Formula & Space group & Case & Theory & Result \\
\hline
Ag2SiS3 & Cmc21 & - & r²SCAN & computed non-polar reference's band gap 1.59 eV \\
Mg$_2$NiO$_3$ & #164 & evaluated at temperature T = 600 K & r2SCAN+U & lattice thermal conductivity 11 W/(m K); isotopically pure lattice thermal conductivity 12 W/(m K); lattice thermal conductivity in 100 nm grains 8.4 W/(m K); lattice thermal diffusivity 2.7 mm²/s; isochoric heat capacity 4.17 MJ/(m³ K); heat capacity weighted anharmonic linewidth percent of frequency 2.4 \\
IrSiS & #14 & hole carriers & HSE06 with spin–orbit coupling & Seebeck coefficient at 900 K (doping 1e+18 per cm³) 710 μV/K; Seebeck coefficient at 900 K (doping 1e+19 per cm³) 512 μV/K; Seebeck coefficient at 900 K (doping 1e+20 per cm³) 321 μV/K; Seebeck coefficient at 900 K (doping 1e+21 per cm³) 154 μV/K \\
W2NiB2 & Immm & - & HSE06 with spin–orbit coupling & undoped Seebeck coefficient with scattering by density of states (300 K) 3 μV/K; undoped Seebeck coefficient with scattering by density of states (600 K) 4 μV/K; undoped Seebeck coefficient with scattering by density of states (900 K) 5 μV/K \\
Ge$_2$Se$_3$ & #166 & - & r2SCAN+rVV10 & volume 22.1 Å³/atom \\
BiTeI & #156 & - & r2SCAN+rVV10 and r2SCAN & largest longitudinal e 0.28 C/m²; largest longitudinal d 15.5 pC/N; largest shear d 31.9 pC/N; size of hydrostatic d 11.1 pC/N; largest longitudinal g 117 mV m/N; largest thickness coupling k2 3.2 % \\
Li2Si & R-3m & - & HSE06 with spin–orbit coupling & undoped carriers of each sign (300 K) 3.9e+21 per cm³; undoped carriers of each sign (600 K) 4e+21 per cm³; undoped carriers of each sign (900 K) 4e+21 per cm³ \\
BaMg$_3$GeN$_4$ & #8 & - & r²SCAN & elastic constant (C44) 76.5 GPa; elastic constant (C55) 83.4 GPa; elastic constant (C66) 84.6 GPa; elastic constant (C15) 2.2 GPa; elastic constant (C25) 0.3 GPa; elastic constant (C35) -8.1 GPa \\